Calculated properties

InZn$_2$Y in #63 | PET-OMAD-S (machine-learned potential) | ΔE$_f$ -0.43 eV per atom
AlK$_2$H$_5$ in #123 | GGA-PBEsol | average electron effective mass 0.47 m₀
Fe$_5$Pt in #12, ferromagnetic | GGA-PBEsol | ΔE$_f$ -0.03 eV per atom
Ni$_3$Te$_4$ in #166, lattice fixed to that of Ni$_3$Se$_4$ | r2SCAN+rVV10 | electronic density of states near the Fermi level (within about 0.2 eV) 0.424 states/eV per atom
AgY$_2$Mg in #46 | r²SCAN | ΔE$_f$ -0.11 eV per atom
In$_3$Sr$_7$O$_2$ in #65, uniaxial strain ∥ [100]: -2% | r²SCAN | electronic density of states near the Fermi level (within about 0.4 eV) 0.383 states/eV per atom | elastic strain energy 2.267 meV atom⁻¹ | uniaxial stress σ (positive in tension) -1.176 GPa
NbZnF$_6$ in #225, (001) in-plane biaxial strain of -1% | PET-MAD-S 1.6 (machine-learned potential) | elastic strain energy 2.151 meV atom⁻¹ | average in-plane stress (tensile positive) -2.291 GPa
Ga$_2$CuTe$_4$ in #111 | r²SCAN | volumetric mass density 5.729 g/cm^3 | mean nearest-neighbor separation 2.593 Å | cell parameter a 5.752 Å | c-axis lattice parameter 6.249 Å | mean bond length between the Cu site and its 4 nearest neighbours 2.578 Å
PbSiN$_2$ in #122 | HSE | calculated energy band gap 1.01 eV
Al$_4$CO$_4$ in #36, (001) in-plane biaxial strain of +2%, no out-of-plane cell relaxation | GW (G0W0@PBEsol) | calculated direct band gap 5.607 eV
Pb$_2$HfSrO$_6$ in #216, lattice fixed to that of CaHfPb$_2$O$_6$ | DD-RSH-CAM | calculated energy band gap 5.19 eV
Zn$_5$FeZr in #123 | TM | electronic density of states near the Fermi level (within about 0.2 eV) 0.608 states/eV per atom | spin polarization near E$_F$ -33.03 % | maximum local spin moment 2.276 μ_B
ordered Mo$_{0.5}$W$_{0.5}$Si$_2$ in #129, (001) in-plane biaxial strain of +1% | TM | electronic density of states near the Fermi level (within about 0.4 eV) 0.107 states/eV per atom | elastic strain energy 4.231 meV atom⁻¹ | average in-plane stress (tensile positive) 5.138 GPa
In2ScB2N5 in Cm, on the lattice of In2AlB2N5 | r²SCAN (remark: doubtful) | hole effective mass (harmonic mean over directions) 1.265 m₀
ordered AgSn$_{0.5}$Ge$_{0.5}$Te$_2$ in #42 | GGA-PBEsol | ΔE$_f$ -0.03 eV per atom
Cu$_7$Co in #225 | HSE (remark: not the ground state; doubtful) | minimum optical phonon frequency ω$_{min}$ at the Γ point (imaginary modes negative) 107.4 cm-1
AlAgY in #12 | PET-OMAD-S (machine-learned potential) | cell volume per atom 20.8 Å³ per atom
Ti6MnCo in I4/mmm, at 3 GPa | r²SCAN | volume change -2.049 %
V$_5$MnB$_8$ in #5, (100) in-plane biaxial strain of -1% | r²SCAN (remark: doubtful) | magnetic moment per atom 0.17 Bohr magnetons per atom
Ru$_2$CeCP in #63, (001) in-plane biaxial strain of +2.25% | GGA-PBEsol | cell volume per atom 15.0 Å³ per atom
CrAsSiO in #59, spin-parallel state | GGA-PBEsol | spin polarization near E$_F$ 4.59 % | maximum local spin moment 3.413 μ_B
PdPtGeSi in #6 | SCAN (remark: doubtful: it includes the strain energy of another functional's geometry) | ΔE$_f$ -0.64 eV per atom
ScAgSeTe in #160 | PET-OMat-S+D3(BJ) (machine-learned potential) (remark: without LO-TO splitting) | highest phonon wavenumber at q = 0 (without LO–TO splitting) 220 cm-1
IrAsTe in #29 | r2SCANh | median optical transition energy 4.393 eV